First-principles data

Task: estimate the HSE12 result for the point defect $\mathrm{In_{Pd}}$ (site 2 of 2) in trigonal Pd$_3$PtTe$_8$ (P$\bar{3}$m1) (1-in-9 replacement).
Answer: mean density of states in a window of roughly ±0.4 eV centred on E$_F$ 0.292 states/eV per atom

Q: What does DFT (PBEsol) give for the (110) surface of monoclinic Cd$_2$MgSe$_3$ (C2/m) (d$_{slab}$ = 11.2 Å)?
A: The valence band maximum below the vacuum level is 4.96 eV.

Task: estimate the DFT (PBEsol) result for monoclinic ordered Sn$_{0.5}$Ge$_{0.5}$ (C2/m).
Answer: E$_f$ 0.03 eV atom⁻¹

Task: estimate the r2SCAN+D3(BJ) result for a two-dimensional crystal of rhombohedral ScBiTe$_3$ (R3m) (1L).
Answer: mean nearest-neighbour (NN) spacing 2.968 Å, separation of the outermost nuclei along the surface normal 7.132 Å and cell length a 4.246 Å

Task: estimate the DFT (PBEsol) result for the neutral point defect $\mathrm{Cu_{Al}}$ (site 3 of 4) in tetragonal Al$_7$Cu (P4/mmm) (Al-rich limit, 32-atom supercell) (remark: doubtful).
Answer: ΔE$_f$ 0.26 eV

Task: estimate the optB86b-vdW result for the neutral point defect $\mathrm{Au_{Sn}}$ (4-fold site) in rhombohedral Sn$_{12}$AuPd$_6$ (R$\bar{3}$) (38-atom host supercell, chemical potentials taken from the elemental phases) (remark: doubtful: it includes the strain energy of another functional's geometry).
Answer: ΔE$_f$ 0.50 eV

Q: What does HSE06 hybrid DFT give for the (10-10) surface of CaCd2 (P63/mmc) (5.1 Å film)?
A: The calculated E$_g$ is 0.00 eV.

Q: What does r2SCAN meta-GGA give for the (101) surface of tetragonal CrTi$_4$Ge$_3$ (I4/mcm) (d$_{slab}$ = 4.4 Å)?
A: The WF is 3.99 eV.

Q: What does r2SCAN meta-GGA give for monoclinic GaPt$_2$Si (P2$_1$/m)?
A: The mean density of states in a window of roughly ±0.4 eV centred on E$_F$ is 0.216 states/eV per atom.

Q: What does HSE06 hybrid DFT give for the (11-20) surface of CdZn3Se2Te2 (R3m) (10.5 Å film)?
A: The conduction band minimum below the vacuum level is 3.61 eV.

Q: What does r2SCAN+SOC give for monoclinic ordered Hf$_{0.25}$Zr$_{0.75}$SeTe (Cm)?
A: The mean density of states in a window of roughly ±0.4 eV centred on E$_F$ is 0.192 states/eV per atom.

Q: What does MS-PBEl give for orthorhombic Al$_8$Pt$_2$Rh$_3$Ir$_3$ (Fmm2) (remark: doubtful: it includes the strain energy of another functional's geometry)?
A: The E$_f$ is -1.06 eV atom⁻¹.